We ran binary-encounter-Bethe (BEB) theory on Hartree-Fock orbitals with an ωB97M-V threshold on gaseous La(iPrCp)2 (name: bis(isopropylcyclopentadienyl)lanthanum) (remark: not checked against measurements; Hartree-Fock's electronic state may differ from DFT's) and found that its electron-impact ionisation rate coefficient for Maxwellian electrons at kT = 2 eV is 8.9e-15 m³/s, its electron-impact ionisation rate coefficient for Maxwellian electrons at kT = 3 eV is 2.9e-14 m³/s, its electron-impact ionisation rate coefficient for Maxwellian electrons at kT = 5 eV is 9.8e-14 m³/s and its electron-impact ionisation rate coefficient for Maxwellian electrons at kT = 10 eV is 3.6e-13 m³/s.
When gaseous VH4 (name: vanadium tetrahydride) is calculated with binary-encounter-Bethe (BEB) theory on Hartree-Fock orbitals with an ωB97M-V threshold (remark: not checked against measurements; Hartree-Fock's electronic state may differ from DFT's), the electron-impact ionisation rate coefficient for Maxwellian electrons at kT = 2 eV is 1.4e-16 m³/s, the electron-impact ionisation rate coefficient for Maxwellian electrons at kT = 3 eV is 1.2e-15 m³/s, the electron-impact ionisation rate coefficient for Maxwellian electrons at kT = 5 eV is 8.2e-15 m³/s and the electron-impact ionisation rate coefficient for Maxwellian electrons at kT = 10 eV is 4.2e-14 m³/s.
When gaseous BFCl (name: chlorofluoroboron) is calculated with binary-encounter-Bethe (BEB) theory on Hartree-Fock orbitals with an ωB97M-V threshold (remark: not checked against measurements), the electron-impact ionisation rate coefficient for Maxwellian electrons at kT = 2 eV is 1.2e-16 m³/s, the electron-impact ionisation rate coefficient for Maxwellian electrons at kT = 3 eV is 9.2e-16 m³/s, the electron-impact ionisation rate coefficient for Maxwellian electrons at kT = 5 eV is 6.2e-15 m³/s and the electron-impact ionisation rate coefficient for Maxwellian electrons at kT = 10 eV is 3.4e-14 m³/s.
When gaseous WO2Br (name: bromodioxotungsten) is calculated with binary-encounter-Bethe (BEB) theory on Hartree-Fock orbitals with an ωB97M-V threshold (remark: not checked against measurements; Hartree-Fock's electronic state may differ from DFT's), the electron-impact ionisation rate coefficient for Maxwellian electrons at kT = 2 eV is 1.4e-16 m³/s, the electron-impact ionisation rate coefficient for Maxwellian electrons at kT = 3 eV is 1.4e-15 m³/s, the electron-impact ionisation rate coefficient for Maxwellian electrons at kT = 5 eV is 1.1e-14 m³/s and the electron-impact ionisation rate coefficient for Maxwellian electrons at kT = 10 eV is 6.1e-14 m³/s.
We ran binary-encounter-Bethe (BEB) theory on Hartree-Fock orbitals with an ωB97M-V threshold on gaseous SnH2(OMe)2 (name: dihydridodimethoxotin) (remark: not checked against measurements) and found that its electron-impact ionisation rate coefficient for Maxwellian electrons at kT = 2 eV is 2.5e-16 m³/s, its electron-impact ionisation rate coefficient for Maxwellian electrons at kT = 3 eV is 2.2e-15 m³/s, its electron-impact ionisation rate coefficient for Maxwellian electrons at kT = 5 eV is 1.5e-14 m³/s and its electron-impact ionisation rate coefficient for Maxwellian electrons at kT = 10 eV is 8.4e-14 m³/s.
When gaseous InH3(NHMe2) (name: (dimethylamine)trihydridoindium) is calculated with binary-encounter-Bethe (BEB) theory on Hartree-Fock orbitals with an ωB97M-V threshold (remark: not checked against measurements), the electron-impact ionisation rate coefficient for Maxwellian electrons at kT = 2 eV is 4.7e-16 m³/s, the electron-impact ionisation rate coefficient for Maxwellian electrons at kT = 3 eV is 3.3e-15 m³/s, the electron-impact ionisation rate coefficient for Maxwellian electrons at kT = 5 eV is 2e-14 m³/s and the electron-impact ionisation rate coefficient for Maxwellian electrons at kT = 10 eV is 9.5e-14 m³/s.
When gaseous HfF4 (name: hafnium tetrafluoride) is calculated with binary-encounter-Bethe (BEB) theory on Hartree-Fock orbitals with an ωB97M-V threshold (remark: not checked against measurements; its ionization threshold is unsure; Hartree-Fock's electronic state may differ from DFT's), the electron-impact ionisation rate coefficient for Maxwellian electrons at kT = 2 eV is 1.1e-17 m³/s, the electron-impact ionisation rate coefficient for Maxwellian electrons at kT = 3 eV is 2.3e-16 m³/s, the electron-impact ionisation rate coefficient for Maxwellian electrons at kT = 5 eV is 3e-15 m³/s and the electron-impact ionisation rate coefficient for Maxwellian electrons at kT = 10 eV is 2.6e-14 m³/s.
When gaseous GeCl3(OH) (name: trichloro(hydroxy)germane) is calculated with binary-encounter-Bethe (BEB) theory on Hartree-Fock orbitals with an ωB97M-V threshold (remark: not checked against measurements), the electron-impact ionisation rate coefficient for Maxwellian electrons at kT = 2 eV is 1.2e-16 m³/s, the electron-impact ionisation rate coefficient for Maxwellian electrons at kT = 3 eV is 1.5e-15 m³/s, the electron-impact ionisation rate coefficient for Maxwellian electrons at kT = 5 eV is 1.3e-14 m³/s and the electron-impact ionisation rate coefficient for Maxwellian electrons at kT = 10 eV is 7.9e-14 m³/s.